At the PET-OMat-S (machine-learned potential) level, Pt3Pd4Sn [C2/m] (remark: without LO-TO splitting) shows a highest Γ-point phonon frequency of 185 cm-1. According to MACE-MPA-0 (machine-learned potential), Ta$_{4}$CO$_{2}$N [P4/mmm, tetragonal] (remark: doubtful: it relaxed to a cell whose proportions differ from the given one's by over 8%; without LO-TO splitting) has a highest Γ-point phonon frequency of 535 cm-1. According to PET-MAD-S 1.6 (machine-learned potential), TcLi$_{2}$F$_{6}$ [P$\bar{3}$m1, trigonal] (remark: without LO-TO splitting) has a highest Γ-point phonon frequency of 635 cm-1. At the EAM (force field) level, AgMo [R$\bar{3}$m, rhombohedral] (remark: without LO-TO splitting) shows a highest Γ-point phonon frequency of 191 cm-1. According to SevenNet-0 (machine-learned potential), Tl$_{3}$RbI$_{4}$ [Cmmm, orthorhombic] (remark: without LO-TO splitting) has a highest Γ-point phonon frequency of 70 cm-1. At the PET-OMat-S (machine-learned potential) level, Ga$_{4}$ZnNi$_{3}$Sr$_{2}$ [P$\bar{4}$m2, tetragonal] (remark: without LO-TO splitting) shows a highest Γ-point phonon frequency of 208 cm-1. At the DFT-PBEsol level, Zr$_{4}$Pt$_{4}$CN [C2/m, monoclinic] (remark: without LO-TO splitting) shows a highest Γ-point phonon frequency of 635 cm-1. At the DFT (r2SCAN) level, ZrB$_{2}$C [R$\bar{3}$m, rhombohedral] (on the lattice of UB2C) (remark: without LO-TO splitting) shows a highest Γ-point phonon frequency of 1226 cm-1. At the MACE-MPA-0 (machine-learned potential) level, BiZnBaNa [F$\bar{4}$3m, cubic] (remark: without LO-TO splitting) shows a highest Γ-point phonon frequency of 115 cm-1. According to WC, NbCrBa$_{2}$O$_{6}$ [Fm$\bar{3}$m, cubic] (remark: not the ground state; without LO-TO splitting) has a highest Γ-point phonon frequency of 741 cm-1. According to PET-MAD-S 1.6 (machine-learned potential), AlGa$_{2}$B$_{2}$N$_{5}$ [R3m, rhombohedral] (remark: without LO-TO splitting) has a highest Γ-point phonon frequency of 1218 cm-1. At the MACE-MPA-0 (machine-learned potential) level, PtIr$_{9}$ [P$\bar{6}$m2, hexagonal] (remark: without LO-TO splitting) shows a highest Γ-point phonon frequency of 175 cm-1. At the hybrid DFT (HSE06) level, FeIrLuB$_{2}$ [I$\bar{4}$m2, tetragonal] (remark: without LO-TO splitting) shows a highest Γ-point phonon frequency of 713 cm-1. At the PET-MAD-S 1.6 (machine-learned potential) level, Zn$_{3}$IrHf$_{4}$ [Pmmm, orthorhombic] (remark: without LO-TO splitting) shows a highest Γ-point phonon frequency of 198 cm-1. According to hybrid DFT (HSE06), Pt$_{3}$RhCa$_{2}$ [R$\bar{3}$m, rhombohedral] (remark: without LO-TO splitting) has a highest Γ-point phonon frequency of 236 cm-1. According to PET-OMAD-S (machine-learned potential), ordered Al$_{0.5}$In$_{0.5}$Se [R3m, rhombohedral] (remark: without LO-TO splitting) has a highest Γ-point phonon frequency of 339 cm-1.